Computed values

Calculations on the (0 1 0) facet of MgSe2 [C2/m] (8.9 Å thick film) with HISS+SOC yield an electron affinity of 4.47 eV.

Calculations on a neutral Va_Pd center (next to 6 Bi) in BaPd2Bi3 [R-3m] (24-atom cell, chemical potentials of the pure elements) with r2SCAN meta-GGA yield a defect formation energy of 1.41 eV.

Calculations on SrCa2O3 [P-3m1] with MACE-MPA-0+D3(BJ) (machine-learned potential) yield an energy of formation of -3.14 eV per atom.

Calculations on a S_O center (site 3 of 4) in Ba2ZnO3 [C2/c] (1-in-12 replacement) with HSE06 hybrid DFT yield a lattice constant a of 6.002 Å, a lattice constant b of 11.58 Å, a lattice constant c of 12.71 Å, a mean distance from the doped site to its nearest neighbour of 2.298 Å and a change in volume per atom of 5.202 %.